Calculated properties

| Crystal | Symmetry | Case | Functional | Result |
|---|---|---|---|---|
| Rb3YBr6 | R-3 | cell parameters taken from Rb3ScBr6 | LAK | calculated E_g^dir 4.963 eV |
| BiTaO4 | Cm | - | r2SCAN+D3(BJ) | lowest optical phonon frequency at Γ (imaginary shown as negative) 90.11 cm⁻¹; average ε_∞ 4.813; isotropically averaged refractive index n(λ → ∞) 2.194 |